We ran HSE06 on Er₉Zr₂Co₂Ni₆Bi₁₁ (#5) (remark: 4f levels left out) and found that its calculated band gap is 0.00 eV.